First-principles data

- orthorhombic Ga6Ca5O14 in Cmc21: DFT (r2SCAN) (remark: signs depend on the cell's orientation) piezoelectric charge constant (d15) -1.1 pC/N, piezoelectric charge constant (d24) -2.2 pC/N, piezoelectric charge constant (d31) 0.9 pC/N, piezoelectric charge constant (d32) -0.8 pC/N, piezoelectric charge constant (d33) 0.1 pC/N
- AgCrSnS4 in Imma, at 300 K: DFT (r2SCAN) cubic anharmonicity of the forces at classical thermal amplitudes as a percentage of the harmonic term 18, percent of heat-carrying phonon scattering due to four-phonon processes 9, tunnelling contribution as a percentage of thermal conductivity 4
- monoclinic WY2O6, for T = 300 K: DFT (r2SCAN) phononic part of the thermal conductivity 4.7 W/(m·K), isotopically pure lattice thermal conductivity 4.7 W/(m·K), lattice thermal conductivity at a crystallite size of 100 nm 3.2 W/(m·K), phononic thermal diffusivity 1.9 mm²/s, volumetric heat capacity at constant volume 2.53 MJ/(m³ K), heat-capacity-weighted anharmonic linewidth (% of frequency) 1.9
- rhombohedral CdZr4P6O24 in R-3, for T = 300 K: DFT (r2SCAN) lattice thermal conductivity along the a axis 1.5 W/(m·K), κL along b 1.5 W/(m·K), c-axis lattice thermal conductivity 1.1 W/(m·K)